First-principles data

r2SCAN meta-GGA gives Zn₂UCeSb₂O₂ (P4mm) an antimony 5p density of states at the Fermi energy per eV per antimony atom of 0.006 and an oxygen 2p density of states at the Fermi energy per eV per oxygen atom of 0.007.

r2SCAN meta-GGA gives SnZnSr (P6₃/mmc) a strontium 4d density of states at the Fermi energy per eV per strontium atom of 0.23, a zinc 3d density of states at the Fermi energy per eV per zinc atom of 0.001, a tin 5s density of states at the Fermi energy per eV per tin atom of 0.001 and a tin 5p density of states at the Fermi energy per eV per tin atom of 0.058.